Computed values

With OFR2, we obtain for Ba2MgOSr (space group No. 123) (remark: doubtful: the cell and its end members may not have kept one structure) a mixing enthalpy with respect to Pm-3m Ba3MgO and Pm-3m Sr3MgO of 4.786 meV atom⁻¹.
Calculations on BaSr2MgO (space group P4/mmm) with PBEsol (remark: doubtful: the cell and its end members may not have kept one structure) yield a mixing enthalpy with respect to Pm-3m Ba3MgO and Pm-3m Sr3MgO of -1.991 meV atom⁻¹.